Ta$_{3}$WC$_{2}$N$_{2}$ (space group Cm, #8) by PBE => density of states within about 0.2 eV of the Fermi level 0.391 states/eV per atom
TiSn$_{2}$S$_{3}$Se$_{3}$ (space group P3m1, #156) by PET-OMat-S+D3(BJ) (machine-learned potential) => energy of formation -0.69 eV per atom
AlTaO4 (space group C2/m), +4.5% shear strain between [010] and [001] by PBEsol => theoretical band gap 3.90 eV
WN (space group P6$_{3}$mc, #186), +2% uniaxial strain along [0001] by PET-OMat-S (machine-learned potential) (remark: doubtful) => energy relative to the unstrained cell 7.266 meV/atom, uniaxial stress, positive in tension 11.89 GPa
ZnTe (space group F$\bar{4}$3m, #216), -0.75% biaxial strain in the (001) plane by AM05 (remark: doubtful) => mean electronic relative permittivity 9.104 [measured: unstrained ZnTe (zincblende, F-43m): electronic permittivity = 7.3]
LiCu$_{2}$F$_{5}$ (space group Cmcm, #63), +2.4% uniaxial strain along [001] by HSE06 => net moment 0.25 μB per atom
InAl2BP4 (space group P3m1), +1.5% uniaxial strain along [0001] by r2SCAN => volume 19.7 Å³ per atom
ZrHfGe2Si2 (space group C2), -1.5% uniaxial strain along [001] by PET-MAD-S 1.6 (machine-learned potential) => volume 17.0 Å³ per atom
MnFeNi (space group P3m1, #156), +5.4% shear strain between [0001] and [1-100] by PBEsol => mean distance to the nearest neighbour 2.348 Å, shortest distance from Fe to its first shell of neighbours 2.314 Å, longest distance from Fe to its first shell of neighbours 2.537 Å
VMoN2 (space group R-3m), on the lattice of ZrMoN2 by PBEsol => mean distance to the nearest neighbour 2.192 Å, mean distance from the V site to its 6 nearest neighbours 2.174 Å
Li2TaNbO6 (space group R3), -0.75% biaxial strain in the (0001) plane by MACE-MPA-0 (machine-learned potential) => energy relative to the unstrained cell 0.831 meV/atom, mean in-plane stress, positive in tension -1.641 GPa
In4Se3S (space group P3m1) by PET-OMAD-S+D3(BJ) (machine-learned potential) (remark: without LO-TO splitting) => top optical phonon 270 cm⁻¹
HgMnGaF$_{6}$ (space group P321, #150) by PBE+U => net moment 0.54 μB per atom
ordered HgSe$_{0.5}$Te$_{0.5}$ (space group P$\bar{4}$m2, #115) by PBE (remark: doubtful) => energy of formation -0.16 eV per atom
AgNa$_{3}$O$_{2}$ (space group R$\bar{3}$m, #166) by PBEsol => energy of formation -0.87 eV per atom
ordered In$_{0.25}$Ga$_{0.75}$P (space group Cm, #8), +1.2% biaxial strain in the (100) plane by PBEsol => longest distance from P to its first shell of neighbours 2.534 Å, strain normal to the (100) plane -0.578 %
BiSbO$_{4}$ (space group Cmmm, #65), +2.4% uniaxial strain along [010] by PBE => energy relative to the unstrained cell 4.709 meV/atom, uniaxial stress, positive in tension 4.353 GPa
Zr4GeAs7 (space group Pm), on the lattice of Zr4GeSb7 by LDA => density of states within about 0.4 eV of the Fermi level 0.336 states/eV per atom
GeSi3 (space group Pmm2), at 1 GPa by GFN1-xTB (tight binding) => theoretical band gap 0.23 eV
RuNi (space group P4/mmm, #123) by PBE => density of states within about 0.2 eV of the Fermi level 1.427 states/eV per atom, mean Fermi velocity 3.553 10⁵ m/s
NbSnS2Se2 (space group P-6m2), at 6 GPa by LDA => density of states at the Fermi level 0.430 states/eV per atom
RuRh (space group C2/m) by LDA => density of states within about 0.2 eV of the Fermi level 1.175 states/eV per atom, mean Fermi velocity 5.013 10⁵ m/s
ScYAlN$_{3}$ (space group P3m1, #156) by PBEsol => theoretical band gap 0.22 eV
HfW$_{2}$TiSi$_{4}$ (space group Pm, #6) by SevenNet-0 (machine-learned potential) => energy of formation -0.53 eV per atom